NiCuAl2 [R3m] by revTPSS → density of states within about 0.2 eV of the Fermi energy 0.351 states/eV per atom
cubic Nd₃SrN [Pm3̄m, cubic] by GGA-PBEsol → density of states within about 0.2 eV of the Fermi energy 5.666 states/eV per atom, spin polarization ratio near the Fermi energy 86.11 %, maximum local spin moment 3.313 μB
rhombohedral YCuAu₄ [R3m, rhombohedral] by r2SCAN-L → density of states within about 0.2 eV of the Fermi energy 0.544 states/eV per atom
orthorhombic TiFeB₂ [Amm2, orthorhombic] by PBEsol+SOC → density of states within about 0.2 eV of the Fermi energy 0.459 states/eV per atom, maximum local spin moment 1.711 μB, maximum magnitude of the site-projected orbital moment 0.023 μB
trigonal TaZrC [P31m, trigonal], in the TaNbC lattice by GGA-PBEsol → density of states within about 0.2 eV of the Fermi energy 0.618 states/eV per atom
orthorhombic BaAgZn₂Ga [Imm2, orthorhombic] by HSE → density of states within about 0.2 eV of the Fermi energy 0.372 states/eV per atom
tetragonal HfTiAg [P4/nmm, tetragonal] by HSE → density of states within about 0.2 eV of the Fermi energy 0.461 states/eV per atom
tetragonal Ag₂HOCl [P4mm, tetragonal] by rVV10 → density of states within about 0.2 eV of the Fermi energy 0.092 states/eV per atom, Hill-averaged shear modulus G_H 3.80 GPa, aggregate Young's modulus Y (VRH) 11.08 GPa, C11 71.39 GPa, C12 65.95 GPa, C13 35.58 GPa
orthorhombic Ir₂NiCoAl₄ [Cmmm, orthorhombic] by vdW-DF2 → density of states within about 0.2 eV of the Fermi energy 0.467 states/eV per atom
tetragonal HfVGa [P4/nmm, tetragonal] by r²SCAN → density of states within about 0.2 eV of the Fermi energy 0.803 states/eV per atom, directionally averaged bare plasma frequency 4.476 eV, ab-plane unscreened plasma frequency 5.032 eV, Drude plasma energy ħω_p along the c axis 3.080 eV, (ρλ)_avg over directions 9.982 10⁻¹⁶ Ω m², basal-plane resistivity scaling figure of merit (ρ_0λ) 7.944 10⁻¹⁶ Ω m²
omega-phase Nb by GGA-PBEsol → density of states within about 0.2 eV of the Fermi energy 0.942 states/eV per atom, avg. Fermi velocity v_F 4.617 10⁵ m/s
hexagonal Sc₄InGaC₂ [P6̄m2, hexagonal] by r²SCAN → density of states within about 0.2 eV of the Fermi energy 0.454 states/eV per atom
orthorhombic NbAuLi [Cmme, orthorhombic], in the NbAuAg lattice by r2SCAN+SOC → density of states within about 0.2 eV of the Fermi energy 0.455 states/eV per atom
tetragonal InGeGaTe₃ [I4mm, tetragonal], biaxial ε_∥ = -1%, (100) plane by r2SCAN+SOC (remark: doubtful: the average over energy may be far from the value at the Fermi level itself, and can even change the other way) → density of states within about 0.2 eV of the Fermi energy 0.339 states/eV per atom
tetragonal MnAlSi [I4/mmm, tetragonal], in the MnGaSi lattice by optB86b-vdW → density of states within about 0.2 eV of the Fermi energy 0.677 states/eV per atom
tetragonal CdZnGe₂Bi₄ [I4̄, tetragonal], biaxial ε_∥ = -1.5%, (001) plane by HSE → density of states within about 0.2 eV of the Fermi energy 0.040 states/eV per atom, strain-induced change in total energy 2.586 meV per atom, mean biaxial stress (tension positive) -0.843 GPa
orthorhombic Mo₂Al [Cmcm, orthorhombic] by HSE → density of states within about 0.2 eV of the Fermi energy 0.395 states/eV per atom, Hill-averaged shear modulus G_H 89.03 GPa, aggregate Young's modulus Y (VRH) 235.2 GPa, Poisson's ratio (Hill) 0.321, polycrystalline longitudinal sound velocity 6.507 km/s, S-wave velocity of the polycrystalline material 3.343 km/s
tetragonal ZrGa₂Ge [P4/mmm, tetragonal] by DFT-LDA → density of states within about 0.2 eV of the Fermi energy 0.440 states/eV per atom
tetragonal NbW₂Pt₃ [P4/mmm, tetragonal] by vdW-DF3-opt2 → density of states within about 0.2 eV of the Fermi energy 0.734 states/eV per atom
Ti3Mn [Immm], at 4.5 GPa by BEEF-vdW → density of states within about 0.2 eV of the Fermi energy 0.967 states/eV per atom, avg. Fermi velocity v_F 2.689 10⁵ m/s
Hf2Zr2P [P-3m1] by HSEsol → density of states within about 0.2 eV of the Fermi energy 0.661 states/eV per atom
tetragonal LaCuN [P4/nmm, tetragonal] by GGA-PBEsol → density of states within about 0.2 eV of the Fermi energy 0.358 states/eV per atom, directionally averaged bare plasma frequency 3.874 eV, ab-plane unscreened plasma frequency 2.853 eV, Drude plasma energy ħω_p along the c axis 5.362 eV, (ρλ)_avg over directions 17.86 10⁻¹⁶ Ω m², basal-plane resistivity scaling figure of merit (ρ_0λ) 35.45 10⁻¹⁶ Ω m²
cubic LiRhIn₂ [Fm3̄m, cubic] by HSE → density of states within about 0.2 eV of the Fermi energy 0.298 states/eV per atom, avg. Fermi velocity v_F 11.12 10⁵ m/s
monoclinic PdPt₅ [C2/m, monoclinic] by r2SCAN+SOC → density of states within about 0.2 eV of the Fermi energy 1.615 states/eV per atom
trigonal Ni₂Cu₂Ge [P3̄m1, trigonal] by MS2 → density of states within about 0.2 eV of the Fermi energy 0.549 states/eV per atom
monoclinic Nb₃RuCN₃ [Pm, monoclinic], in the Mo₃RuCN₃ lattice by GGA-PBEsol → density of states within about 0.2 eV of the Fermi energy 0.357 states/eV per atom
Co2GaGe2 [P-3m1] by r²SCAN → density of states within about 0.2 eV of the Fermi energy 0.326 states/eV per atom, directionally averaged bare plasma frequency 4.003 eV, ab-plane unscreened plasma frequency 4.372 eV, Drude plasma energy ħω_p along the c axis 3.139 eV, (ρλ)_avg over directions 16.57 10⁻¹⁶ Ω m², basal-plane resistivity scaling figure of merit (ρ_0λ) 13.72 10⁻¹⁶ Ω m²
MoPtAl2 [P4/mmm], -3% biaxial strain in the (001) plane, other dimensions held by rev-vdW-DF2 → density of states within about 0.2 eV of the Fermi energy 0.667 states/eV per atom, avg. Fermi velocity v_F 3.551 10⁵ m/s, strain-induced change in total energy 36.14 meV per atom, mean biaxial stress (tension positive) -13.97 GPa
tetragonal Sc₂Zr₂BiSb [I4mm, tetragonal] by r2SCAN+rVV10 → density of states within about 0.2 eV of the Fermi energy 0.970 states/eV per atom
orthorhombic W₂N [Pnnm, orthorhombic] by optB88-vdW → density of states within about 0.2 eV of the Fermi energy 0.565 states/eV per atom
trigonal LuAl₂Si₂ [P3̄m1, trigonal], biaxial ε_∥ = -0.8%, (0001) plane by DFT-LDA → density of states within about 0.2 eV of the Fermi energy 0.322 states/eV per atom
tetragonal LaCuAl₂Ga [I4mm, tetragonal], biaxial ε_∥ = +1.5%, (001) plane by PBEsol+D3(BJ) → density of states within about 0.2 eV of the Fermi energy 0.287 states/eV per atom, strain-induced change in total energy 3.508 meV per atom, mean biaxial stress (tension positive) 2.053 GPa